Mo(321) with adsorbed HCl was studied in rev-vdW-DF2 (remark: this method missed its lab check on binding energies; some starts fell apart, so it may be short-lived), where its harmonic Gibbs free energy of adsorption at 10 Pa and 200 °C equals 0.60 eV, its harmonic Gibbs free energy of adsorption at 10 Pa and 300 °C equals 0.81 eV and its harmonic Gibbs free energy of adsorption at 10 Pa and 400 °C equals 1.01 eV.